{"compound": "SnTiSe4", "space_group": "C2", "method": "HSE12s+SOC", "theoretical band gap [eV]": 0.00}
{"compound": "GaAl4BP6", "space_group": "Cm", "system": "+1% uniaxial strain along [010]", "method": "DFT-HSE06", "theoretical band gap [eV]": 1.83}
{"compound": "Pb3SnTe4", "space_group": "C2/m", "system": "+0.5% biaxial strain in the (001) plane", "method": "DFT-HSE06", "theoretical band gap [eV]": 0.90}
{"compound": "ordered LaZnSi0.5Ge0.5", "space_group": "P-6m2, #187", "method": "mBEEF", "theoretical band gap [eV]": 0.00}
{"compound": "TaZnCd2In3", "space_group": "C2/m, #12", "method": "SOGGA", "theoretical band gap [eV]": 0.00}
{"compound": "TiCo2As2", "space_group": "P-3m1", "method": "DFT-HSE06", "theoretical band gap [eV]": 0.00}
{"compound": "VCo3", "space_group": "I4/mmm", "system": "on the lattice of VPd3", "method": "PBEsol+DMFT", "theoretical band gap [eV]": 0.00}
{"compound": "Li2BaCrO4", "space_group": "I-42m, #121", "method": "DFT-HSE06", "theoretical band gap [eV]": 3.48}
{"compound": "Ba2Zn7In", "space_group": "P-4m2, #115", "method": "DFT-r2SCAN", "theoretical band gap [eV]": 0.00}
{"compound": "C10H6O6", "space_group": "C2/c, #15", "system": "pressure: 0.5 GPa", "method": "r²SCAN+D4", "theoretical band gap [eV]": 2.49}
{"compound": "SrMgSn2O6", "space_group": "R3, #146", "method": "vdW-DF-C09", "theoretical band gap [eV]": 2.39}
{"compound": "Pb5SnSe6", "space_group": "P-3m1, #164", "system": "uniaxially strained by +3% along [0001]", "method": "DFT-HSE06", "theoretical band gap [eV]": 0.36}